CdAlF5 in Immm by optB88-vdW -> ΔH<sub>f</sub> -3.16 eV/atom
Li2ZnGeS4 in I-42m by SevenNet-l3i5 (machine-learned potential) -> isotropic shear modulus μ (Hill approximation) 18.81 GPa, VRH Young's modulus 49.42 GPa, elastic stiffness constant C<sub>11</sub> 61.99 GPa, elastic stiffness constant C<sub>12</sub> 42.13 GPa, elastic stiffness constant C<sub>13</sub> 32.83 GPa, elastic stiffness constant C<sub>33</sub> 59.35 GPa